* Sc4Te4Se (C2/m), (110) surface, 3.8 Å film: DFT (r2SCAN) γ_surf 0.6 J/m²
* Nb3Ru (Cmcm): hybrid DFT (HSE06) (remark: doubtful: it includes the strain energy of another functional's geometry) enthalpy of formation -0.3 eV/atom
* TiRu6Al5 (I4/mmm): DFT (r2SCAN) DOS near EF (about ±0.4 eV) 0.665 states/eV per atom
* BeHgZnTe3 (Imm2), (010) surface, 4.3 Å film: DFT-PBEsol γ_surf 0.3 J/m²
* CaAuAs(11-20) surface (P63mc), film thickness 8.8 Å: DFT (r2SCAN) (remark: doubtful) γ_surf 0.8 J/m²
* Pt3AgCu2Al2 (Pmmm): hybrid DFT (HSE06) DOS near EF (about ±0.4 eV) 0.192 states/eV per atom
* Ta2CrSe6 (C2/m), ultrathin sheet, thickness of 2 layers: hybrid DFT (HSE06) calculated VBM–CBM gap 0.0 eV
* Sc6AlSn (P4/mmm), neutral Sn vacancy (VSn), 32-site supercell: r²SCAN+SOC DOS near EF (about ±0.4 eV) 1.470 states/eV per atom